Simulation summary

Compound & Method & Remark & Saddle-point electronic energy on the singlet PES relative to the reactant asymptote [kJ mol⁻¹] \\
\hline
formation of Ir(SiHCl2)(CO)4 from IrH(CO)4 and SiCl2 via gas-phase insertion & r2SCAN-D4 on a saddle from the learned potential OrbMol-v2 & not checked against measurements; DFT didn't confirm this saddle & 99.6 \\